Simulation summary

nitrogen-doped 2H-MoS2 (P63/mmc) at a doping level of 5.8×10²⁰ atoms/cm³ (1.56% S-site substitution), neutral dopants periodically arranged in the layered bulk, cell fixed to the undoped r2SCAN+rVV10 one, spin-orbit interaction omitted by LAK on r2SCAN+rVV10 geometries (remark: not checked against measurements) -> Fermi level below the valence band edge (undoped host with as many holes in jellium) 0.323 eV
near-surface outward diffusion of atomic S in the Sc-terminated ScSi(010) slab, axes c < a < b, 1.7 S atoms/nm², from its most stable site 2.15 to 4.3 Å deep to that up to 2.15 Å deep by BEEF-vdW on rescaled rev-vdW-DF2 geometries (remark: not checked against measurements; metastable, as a structure with a displaced host atom lies over 1 eV lower; a whole plane shifted sideways, so it may depend on the slab's size; a lower route may have been missed; the saddle leads to a state with a displaced host atom; not the effective barrier, as the route passes a lower minimum that would trap the atom) -> energy of the saddle point relative to the starting site (without zero-point energy) 1.21 eV
c-BN, v_N defect, μ_tot(q = 0) = 1 μB, μ_tot(q = -1) = 0 μB by r2SCAN meta-GGA (remark: a lower electronic state was found; such energies were too low in their lab check) -> vertical photoionization energy (electron release from charge -1) 2.57 eV, vertical emission energy if radiative (hole capture at charge -1) 2.43 eV
an extra Na atom in amorphous HfAl2O5, Fermi level at mid-gap by r2SCAN+rVV10 on r2SCAN geometries (remark: not checked against measurements; a learned potential made the glass) -> most stable charge state 1 e
amorphous Al2O3 on amorphous SiO2, O atom (bonded to 3 Al at 1.78 to 1.88 Å; 2.6 Å from the defect's centre; 5.4 Å into the amorphous Al2O3 from the interface) at an O vacancy (charge -2; 5.2 Å into the amorphous Al2O3 from the interface) in a stack by PBEsol ΔSCF on HSE06 geometries (remark: atoms' shifts narrowly missed their lab check; one small model of the interface) -> core-level O 1s binding-energy shift (relative to the mean line inside the amorphous Al2O3 without the defect) -0.78 eV, initial-state part of the O 1s shift (relative to the mean line inside the amorphous Al2O3 without the defect) -0.43 eV, final-state (screening) part of the O 1s shift (relative to the mean line inside the amorphous Al2O3 without the defect) -0.35 eV
bare m-HfO2(001) with adsorbed N2, associative (non-dissociative) adsorption at 0.95 nm⁻² by r2SCAN+rVV10 (remark: the surface is metastable, as it has a lower form) -> adsorption energy (negative if bound) -0.43 eV
bare anatase TiO2(101), surface Ti atom (bonded to 5 O, and to N of the adsorbate; 0.7 Å below the adsorbate-free surface's top heavy atom) beside the adsorbed product of the step Hf(NMe2)3* → Hf(NMe2)2* + NMe2* (earlier: Hf(NMe2)4 dissociates at its bond to NMe2), coverage 0.86 per nm² by r2SCAN on r2SCAN+rVV10 geometries (remark: the product may have lower forms; less sure, as electrons probably drifted into a level that the hole pulls down) -> Bader charge of Ti (with the core hole, counting its charge) 2.00 e
Mg1 O1, Rh_Mg defect, charge 0, spin 1/2, about D4h symmetry, nucleus: O with 5 Mg at 2.09 to 2.13 Å and 1 Rh at 2.12 Å, 2.12 Å from the atom with the most spin, mean of 4 alike by DD-PBE0 on HSE06 geometries -> isotropic ¹⁷O hyperfine coupling a -9.91 MHz, axial ¹⁷O hyperfine coupling b (A∥ = a + 2b) -1.74 MHz, quadrupole coupling eQVzz/h of ¹⁷O -3.53 MHz, net spin on the atom (in its Voronoi cell) 0.005 electrons
amorphous GaZnO_x (Ga/Zn = 1/5), Zn atom (with a share of the trapped electrons; neighbours O at 1.99, 2.15 and 2.16 Å; nearest metal Zn at 2.76 Å; 1.79 Å from the defect) at an O vacancy (charge 0; the missing O was bonded to 4 Zn; nearest metals Zn at 1.5 Å, Zn at 1.8 Å, Zn at 1.9 Å, Zn at 2.5 Å and Zn at 3.3 Å) by r2SCAN meta-GGA (remark: not checked against measurements; a learned potential made the glass; with the core hole its sign may differ) -> initial-state Zn 1s binding-energy shift (relative to its element's mean in the defect-free film) 1.17 eV, initial-state Zn 1s binding-energy shift (relative to the same atom without the defect) 1.23 eV
amorphous In-Ga-Zn-O (In:Ga:Zn = 1:3:2), Ga atom (with a share of the trapped electrons; neighbours O at 1.87, 1.94 and 1.98 Å; nearest metal In at 2.69 Å; 2.42 Å from the defect) at interstitial H (charge -1; as a hydroxyl; nearest metals Ga at 2.4 Å, Ga at 2.7 Å, Ga at 2.7 Å, Zn at 2.7 Å and Zn at 2.7 Å) by r2SCAN meta-GGA (remark: a learned potential made the glass; metals trap two of the electrons, and in HSE06 such forms are almost never as stable as charge +1; includes a lasting rearrangement of the glass) -> gain of s electrons in the atom's sphere (relative to the same atom without the defect) 0.11
the reaction AlI3* → AlI2* + I* on Al-terminated θ-CuAl2(001) precovered with 2.2 acac per nm², 1.83 nm² cell, acac: acetylacetonate by harmonic transition-state theory on RPBE//rev-vdW-DF2 (remark: the layer has a lower arrangement that the search missed; the surface itself rearranges; the layer rearranges into a higher form than its reference, and a lower one may exist; may be too fast, as any rise to the separated fragments isn't counted) -> log10 of the reaction probability per collision from the gas (300 °C, if the layer doesn't block it) -11.8
GaAlAs2 (P-4m2) doped with magnesium to 3.4×10²⁰ cm⁻³ (3.12% of the gallium sites), ordered alloy phase, periodic dopants in the neutral charge state, undoped r2SCAN lattice vectors, spin-orbit effects omitted by r2SCAN meta-GGA (remark: not checked against measurements) -> Fermi level below the valence band edge 0.114 eV, Fermi level below the conduction band edge 1.572 eV
reaction Ni(tmeda)(C2H5)Cl* → Ni(tmeda)(C2H4)Cl* + H* on Ni(111), tmeda: tetramethylethylenediamine by harmonic transition-state theory on RPBE//rev-vdW-DF2 -> log10 of the forward rate constant in s⁻¹ (200 °C) 6.1, log10 of the forward rate constant in s⁻¹ (300 °C) 7.2, log10 of the forward rate constant in s⁻¹ (400 °C) 8.1, log10 of the backward rate constant in s⁻¹ (300 °C, per site at unit coverages) 6.2
hexagonal Al1 C1 Ta2 (space group P63/mmc), B_i defect, most stable site, B takes a site of C and pushes that atom out, B next to 6 Ta, host C displaced off the lattice sites, B taken from α-rhombohedral B by RPBE on rescaled r2SCAN geometries (remark: not checked against measurements; the lowest interstitial has a host atom off its site, which may take a high barrier to reach; in the undisturbed crystal it would dissolve less, bind to vacancies more strongly and perhaps move faster) -> solution energy (without zero-point energy) 0.96 eV
sapphire (Al2O3), v_O–v_O, μ_tot(q = +2) = 0 μB, μ_tot(q = +1) = 1 μB by HSE06 hybrid DFT (remark: such values missed their lab check) -> relaxation energy (charge +2, from the geometry of charge +1) 1.13 eV, Huang Rhys factor (charge +2, from the geometry of charge +1) 17, effective phonon energy (charge +2, along the +2/+1 configuration coordinate) 55 meV, relaxation energy (charge +1, from the geometry of charge +2) 1.13 eV, Huang Rhys factor (charge +1, from the geometry of charge +2) 17, effective phonon energy (charge +1, along the +2/+1 configuration coordinate) 54 meV
wurtzite AlN (space group P63mc), Ge on Al's site next to Zr on Al's site, in its lowest form at each charge by HSE06 hybrid DFT (remark: not checked against measurements) -> lowest principal value of the elastic dipole (positive if it expands the crystal) (charge 0) 11.8 eV, middle principal value of the elastic dipole (positive if it expands the crystal) (charge 0) 19.9 eV, highest principal value of the elastic dipole (positive if it expands the crystal) (charge 0) 27.2 eV